First-principles data

Task: estimate the PBEsol+DMFT result for a neutral Fe-on-Mn antisite in MnFeSi2 (P4/mmm) (32-atom cell).
Answer: largest long-lived d-shell local moment in the paramagnetic state 0.325 Bohr magnetons and max. instantaneous d moment 1.778 Bohr magnetons

Q: What does PET-MAD-S 1.6+D3(BJ) (machine-learned potential) give for Ga₃InPAs₃(112̄0) surface (R3m, #160) (10.1 Å thick)?
A: The specific surface energy is 0.75 J m⁻².